First-principles data

With r²SCAN+rVV10, we obtain for monoclinic ZrO2, space group P21/c, doped with scandium (12.5% of cation sites) and containing 3.12% compensating oxygen vacancies (Zr28Sc4O62 SQS supercell, one configuration, matched to the polar phase's (111) plane at +2% biaxial strain, own lowest-energy orientation) an effective coordination number of Sc of 6.1, a mean bond length of Sc of 2.125 Å, an effective coordination number of Zr of 6.5, a mean bond length of Zr of 2.133 Å, an effective coordination number of O of 3.4 and a mean bond length of O of 2.130 Å.
Calculations on Sc-substituted polar orthorhombic HfO2 with Sc on 12.5% of cation sites and 3.12% of the O sites vacant to compensate it (Hf28Sc4O62 SQS supercell, one configuration, matched to the polar phase's (111) plane at +2% biaxial strain, own lowest-energy orientation) with r²SCAN+rVV10 yield an effective coordination number of Sc of 6.0, a mean bond length of Sc of 2.139 Å, an effective coordination number of Hf of 6.5, a mean bond length of Hf of 2.132 Å, an effective coordination number of O of 3.4 and a mean bond length of O of 2.133 Å.